With DD-RSH-CAM, we obtain for Y₂LuAlS₆ in R3 a computed minimum direct band gap of 3.837 eV.
With DFT-PBEsol, we obtain for GaAl₂As₃ in P3m1 a computed minimum direct band gap of 1.069 eV.